First-principles data

* gas-phase reaction La(NiPr2)3 → LaH(NiPr2)2 + iPrN=CMe2: transition-state theory on ωB97M-V//PBE0-D3(BJ) (remark: not checked against measurements; the saddle lies below the separated products) log10 of the high-pressure-limit unimolecular rate constant k∞ in s⁻¹ at 200 °C 0.7, log10 of the high-pressure-limit unimolecular rate constant k∞ in s⁻¹ at 300 °C 4.3, log10 of the high-pressure-limit unimolecular rate constant k∞ in s⁻¹ at 400 °C 6.0
* wurtzite ZnO with In on 12.5% of the cation sites and compensating vacancies on 6.25% of the cation sites, stress-free, one quasi-random Zn39In6O48 cell: GGA-PBEsol (remark: the same calculation in HSE06 missed its lab check) computed energy gap (counting any defect levels) 0.48 eV